{"compound": "Y2ZrN3", "space_group": "P-3m1", "system": "P = 12 GPa", "method": "HSE06", "minimum optical phonon frequency ω_min at the Γ point (imaginary modes negative) [cm⁻¹]": 150.7}
{"compound": "ZrSn2O6", "space_group": "P-31m", "method": "PET-MAD-S 1.6 (machine-learned potential)", "minimum optical phonon frequency ω_min at the Γ point (imaginary modes negative) [cm⁻¹]": 103.5, "Tr(κL)/3 at 300 K [W/mK]": 16.97, "κph(300 K) perpendicular to the c axis [W/mK]": 17.91, "lattice thermal conductivity parallel to c (300 K) [W/mK]": 15.10, "mean phonon thermal conductivity κph at 300 K, excluding phonon-isotope scattering [W/mK]": 17.47}